Computed values

| compound | space group | method | formation energy [eV per atom] |
|---|---|---|---|
| TaW2N3 | P31m | r2SCAN+SOC | -0.33 |